formula	space group	method	result
Sr2MgTaO6	Fm-3m	r2SCAN	Curie temperature (Tc) 119 K
Sc6CoRh5	Cmmm, no. 65	r2SCAN	Curie temperature (Tc) 310 K; TMF 397 K; Weiss temperature 397 K; magnon bandwidth W 315 meV
Ti2BrCl3	Pmn21	r²SCAN+U+rVV10	Curie temperature (Tc) 30 K; TMF 73 K; magnon bandwidth W 29 meV
TlCr(PO4)2	R-3, no. 148	r2SCAN	Curie temperature (Tc) 166 K; spin-wave stiffness 689 meV Å²; magnetic exchange stiffness (Aex) 1.9 pJ/m
Sc5Co2Cu	I4/mcm, no. 140	r2SCAN	Curie temperature (Tc) 52 K; TMF 67 K; Weiss temperature 67 K; magnon bandwidth W 110 meV
ZrTi2Fe	P4/mmm, no. 123	r2SCAN	Curie temperature (Tc) 627 K; TMF 862 K; Weiss temperature 862 K; magnon bandwidth W 467 meV
FrEuF3	Pm-3m, no. 221	r²SCAN+U	Curie temperature (Tc) 2.2 K; TMF 3.0 K; Weiss temperature 3.0 K; magnon bandwidth W 0.43 meV; spin-wave stiffness 0.88 meV Å²; magnetic exchange stiffness (Aex) 0.02 pJ/m
apatite-type Eu5(PO4)3Cl	-	r²SCAN+U	Curie temperature (Tc) 4.6 K; TMF 8.4 K; Weiss temperature 6.7 K; magnon bandwidth W 1.3 meV; spin-wave stiffness 1.4 meV Å²; magnetic exchange stiffness (Aex) 0.06 pJ/m
Co3Te8	R-3, no. 148	r2SCAN	Curie temperature (Tc) 106 K
Nb2FeSi2	Immm, no. 71	r2SCAN	Curie temperature (Tc) 369 K; TMF 530 K; Weiss temperature 530 K; magnon bandwidth W 333 meV; spin-wave stiffness 910 meV Å²; magnetic exchange stiffness (Aex) 9.3 pJ/m
La2Y3Si4	P21/c, no. 14	r2SCAN	Curie temperature (Tc) 51 K; spin-wave stiffness 612 meV Å²; magnetic exchange stiffness (Aex) 1.2 pJ/m
Sr2InIrO6	Fm-3m	r2SCAN	Curie temperature (Tc) 105 K
Ti2Se3	R-3	r2SCAN	Curie temperature (Tc) 73 K
perovskite EuPdH3	-	r²SCAN+U	Curie temperature (Tc) 37 K; TMF 44 K; Weiss temperature 44 K; magnon bandwidth W 5.7 meV
Ti4Mn3Cu	Pmmm	r2SCAN	Curie temperature (Tc) 1240 K; TMF 1560 K; Weiss temperature 1560 K; magnon bandwidth W 488 meV
Sr4NiFe3O12	Im-3m, no. 229	r2SCAN	Curie temperature (Tc) 705 K
Eu3Cu2Zn2P4	P-3m1, no. 164	r²SCAN+U	Curie temperature (Tc) 33 K; TMF 42 K; magnon bandwidth W 5.1 meV
Tl2CrCl6	Fm-3m, no. 225	r2SCAN	Curie temperature (Tc) 227 K; spin-wave stiffness 650 meV Å²; magnetic exchange stiffness (Aex) 2.4 pJ/m
Ba2HfIrO6	Fm-3m, no. 225	r2SCAN	Curie temperature (Tc) 225 K; spin-wave stiffness 587 meV Å²; magnetic exchange stiffness (Aex) 1.7 pJ/m
LaNi3	R-3m, no. 166	r2SCAN	Curie temperature (Tc) 34 K; TMF 44 K; Weiss temperature 44 K; magnon bandwidth W 257 meV; spin-wave stiffness 432 meV Å²; magnetic exchange stiffness (Aex) 0.95 pJ/m
Zr8FeRh3	C222, no. 21	r2SCAN	Curie temperature (Tc) 133 K; TMF 188 K; Weiss temperature 188 K; magnon bandwidth W 71 meV
Ba3ScSn2O9	P-3m1	r2SCAN	Curie temperature (Tc) 63 K
Ag3CrF7	Cmmm, no. 65	r2SCAN	Curie temperature (Tc) 48 K; TMF 56 K; Weiss temperature 56 K
K4NaMn3Br12	Im-3m	r2SCAN	Curie temperature (Tc) 123 K; TMF 228 K; Weiss temperature 228 K; magnon bandwidth W 56 meV
Y8Sn5Sb	I-4, no. 82	r2SCAN	Curie temperature (Tc) 27 K; TMF 30 K; Weiss temperature 30 K; magnon bandwidth W 186 meV
La2Ni9In	Cmmm, no. 65	r2SCAN	Curie temperature (Tc) 136 K; TMF 191 K; Weiss temperature 190 K
KEuAsO4	P21/m, no. 11	r²SCAN+U	Curie temperature (Tc) 2.4 K; TMF 5.8 K; Weiss temperature 5.8 K; magnon bandwidth W 0.74 meV; spin-wave stiffness 0.44 meV Å²; magnetic exchange stiffness (Aex) 0.01 pJ/m
Eu3Rh2H12	P-3m1, no. 164	r²SCAN+U	Curie temperature (Tc) 18 K; TMF 24 K; Weiss temperature 23 K; magnon bandwidth W 3.2 meV; spin-wave stiffness 5.4 meV Å²; magnetic exchange stiffness (Aex) 0.24 pJ/m
Mg4VRh5	P4/mmm, no. 123	r2SCAN	Curie temperature (Tc) 63 K
Eu6Mg7H26	C2/m, no. 12	r²SCAN+U	Curie temperature (Tc) 18 K; TMF 27 K; Weiss temperature 25 K; magnon bandwidth W 3.2 meV; spin-wave stiffness 4.7 meV Å²; magnetic exchange stiffness (Aex) 0.18 pJ/m
Y2NiCoO6	R-3, no. 148	r2SCAN	Curie temperature (Tc) 259 K; TMF 374 K; Weiss temperature 356 K; magnon bandwidth W 278 meV; spin-wave stiffness 259 meV Å²; magnetic exchange stiffness (Aex) 2.9 pJ/m
Sc2InIrO8	Cmmm, no. 65	r2SCAN	Curie temperature (Tc) 78 K